Simulation summary

the overall reaction WBr5(g) + (5/2) BH3(g) → W(s) + (5/2) BHBr2(g) + (5/2) H2(g) was studied in RPBE//rev-vdW-DF2 (remark: this method missed its lab check, putting depositions too far uphill), where its reaction energy without zero-point or thermal corrections equals -2.80 eV, its free energy change of the reaction at 200 °C, 1 bar of each gas equals -3.75 eV, its free energy change of the reaction at 300 °C, 1 bar of each gas equals -3.91 eV and its free energy change of the reaction at 400 °C, 1 bar of each gas equals -4.08 eV.

An O atom (bonded to 3 In and 1 Zn; 3.51 Å from the defect) at an O vacancy (charge +2; the missing O was bonded to 4 Zn; nearest metals Zn at 2.0 Å, Zn at 2.1 Å, Zn at 2.1 Å, Zn at 2.3 Å and Ga at 3.3 Å) in a-InGaZnO (In:Ga:Zn = 5:1:6) was studied in DFT (r2SCAN) (remark: not checked against measurements; a learned potential made the glass; without the cell's charged background, about 0.2 eV higher per unit of positive charge; with the core hole its sign may differ), where its O 1s binding energy shift in the initial-state approximation, relative to the O mean in the pristine film equals -0.19 eV and its initial-state oxygen 1s core-electron binding energy minus that of the same atom without the defect equals -0.34 eV.

An O atom (bonded to 3 In; 2.87 Å from the defect) at interstitial H (charge -1; as H on metal; nearest metals In at 1.8 Å, In at 1.9 Å, Zn at 2.7 Å, Zn at 3.4 Å and In at 3.4 Å) in amorphous In-Ga-Zn oxide (In:Ga:Zn = 5:1:3) was studied in DFT (r2SCAN) (remark: not checked against measurements; a learned potential made the glass; usually not the lowest form at this charge; includes a lasting rearrangement of the glass; without the cell's charged background, about 0.2 eV higher per unit of positive charge; with the core hole its sign may differ), where its O 1s binding energy shift in the initial-state approximation, relative to the O mean in the pristine film equals -0.59 eV and its initial-state oxygen 1s core-electron binding energy minus that of the same atom without the defect equals -0.06 eV.

Within DFT (r2SCAN), an O atom (bonded to 4 Zn; 2.91 Å from the defect) at interstitial H (charge -1; as a hydroxyl; nearest metals Zn at 2.5 Å, In at 2.5 Å, Zn at 2.6 Å, In at 2.7 Å and Zn at 2.7 Å) in amorphous In-Zn-O with In:Zn = 1:3 (remark: not checked against measurements; a learned potential made the glass; it may ionize in a larger cell; metals trap two of the electrons, and in HSE06 such forms are almost never as stable as charge +1; without the cell's charged background, about 0.2 eV higher per unit of positive charge; with the core hole its sign may differ) is found to have an O 1s binding energy shift in the initial-state approximation, relative to the O mean in the pristine film of -0.28 eV and an initial-state oxygen 1s core-electron binding energy minus that of the same atom without the defect of -0.03 eV.

Within hybrid DFT (HSE06), C on O's site near the interface of amorphous Al2O3 on amorphous InGa3Zn2O8 (1.0 Å into the amorphous InGa3Zn2O8 from interface 1) (remark: one site in one model; a metastable level; the glass itself may hold the carrier; includes a wider rearrangement of the stack; this method missed its lab check) is found to have an E_t − E_v (+3/+2), a-InGa3Zn2O8 of 2.81 eV.

the reaction SiH4* → SiH3* + H* on Co/Si-terminated CoSi(100) precovered with 2.6 acac per nm² (1.56 nm² cell, acac: acetylacetonate) was studied in optB88-vdW//rev-vdW-DF2 (remark: the same calculation in rev-vdW-DF2 missed its lab check on clean surfaces' barriers; the barrier may be too high, as the path starts above the reactants' lowest state; any barrier to entering the layer is left out; the top lies below the separated reactants or products), where its TS energy vs. gas-phase reactant equals -0.38 eV.

Phosphorus on the silicon site in beta-Si3N4 (P shifted off its lattice site (interstitial-like, adjacent vacancy), net defect charge -3, no phonon scattering by carriers, direction-averaged) was studied in PBEsol (partly with r²SCAN force constants) + T-matrix and Boltzmann transport (remark: the same calculation in r2SCAN missed its lab check on dopants that give free carriers; the defect's scattering is probably a little low; may not be converged in the phonon mesh; this method makes the pure crystal's conductivity far too high), where its lattice thermal conductivity at 300 K for a defect concentration of 1 × 10¹⁷ cm⁻³ equals 162 W/(m·K), its phononic thermal conductivity at 300 K with 1 × 10¹⁸ defects per cubic centimeter equals 158 W/(m·K), its phonon contribution to the thermal conductivity at 300 K with 1 × 10¹⁹ defects per cm³ equals 130 W/(m·K), its lattice thermal conductivity κ_L (300 K, 1e20 defects/cm³) equals 67.2 W/(m·K) and its κ_lat(300 K) at a defect concentration of 1×10²¹ cm⁻³ equals 26.9 W/(m·K).

Within r²SCAN ΔSCF, an oxygen vacancy adjacent to an interstitial hydrogen atom in cubic Sc2O3 (charge -1, atom: Sc with 1 H at 2.01 Å and 5 O at 2.08 to 2.23 Å, 2.0 Å from the defect) (remark: such values missed their lab check, which had only other elements) is found to have a ΔE_B(Sc 2p) relative to the same site in the perfect lattice of -1.86 eV, a Sc 2p core-level binding energy shift relative to the average over Sc sites in the perfect crystal of -1.89 eV, a Sc 2p initial-state CLS vs. the equivalent site in defect-free bulk of -0.75 eV and a final-state contribution to the Sc 2p core-level shift relative to the same site in the perfect crystal of -1.11 eV.

Within harmonic transition-state theory on rev-vdW-DF2, the reaction Rh(CH2CHCHCH2)(Cp)* → Rh(Cp)* + CH2CHCHCH2* on Rh(111) (remark: this method missed its lab check on barriers; an adsorbate's ring lies on the surface, and has nearly left its metal; DFT didn't follow the whole path) is found to have a base-10 logarithm of the forward reaction rate constant in s⁻¹ at 200 °C of 6.1, a base-10 logarithm of the forward reaction rate constant in s⁻¹ at 300 °C of 7.3 and a base-10 logarithm of the forward reaction rate constant in s⁻¹ at 400 °C of 8.1.

Within DFT (r2SCAN), the C_Si–H complex near the interface between SiO2 and the polar faces of 4H-SiC (1.4 Å from the SiO2/4H-SiC(000-1) C-face interface (interface 2), on the 4H-SiC side) (remark: one site in one model; the same calculation in HSE06 missed its lab check) is found to have a thermodynamic charge-state transition energy (+1/0) measured from the valence band top of 4H-SiC of 1.23 eV and a thermodynamic charge-state transition energy (0/-1) measured from the valence band top of 4H-SiC of 2.32 eV.

Within harmonic transition-state theory on r²SCAN+rVV10//rev-vdW-DF2, the splitting of adsorbed AlCl3 into adsorbed AlCl2 and one chlorine adatom on the Al-terminated (001) face of theta-phase CuAl2 precovered with iodine at an areal density of 6.8 atoms/nm² (A = 1.46 nm²) (remark: the same calculation in rev-vdW-DF2 missed its lab check on clean surfaces' barriers; the surface itself rearranges; the saddle has no imaginary mode on a rigid slab; the layer rearranges into a higher form than its reference, and a lower one may exist; may be too fast, as any rise to the separated fragments isn't counted) is found to have a base-10 logarithm of the forward reaction rate constant in s⁻¹ at 200 °C of -0.9, a base-10 logarithm of the forward reaction rate constant in s⁻¹ at 300 °C of 1.3 and a base-10 logarithm of the forward reaction rate constant in s⁻¹ at 400 °C of 2.8.

Arsenic on the gallium site in ordered Ga0.75Al0.25P (space group #215) (ordered phase of the alloy) was studied in DD-RSH-CAM, where its E_ZPL (hole capture, initial charge 0) equals 1.36 eV, its reorganisation energy λ for hole capture by a centre of charge 0 equals 0.17 eV, its average phonon energy ⟨ħω⟩ for hole trapping at a defect of charge 0 equals 40 meV, its lower limit on the Huang–Rhys factor for hole capture by a center of charge 0 equals 4.3, its classical hole capture barrier from the configuration coordinate diagram (initial charge 0) equals 2.05 eV and its emission peak energy for radiative hole capture in charge state 0 equals 1.19 eV.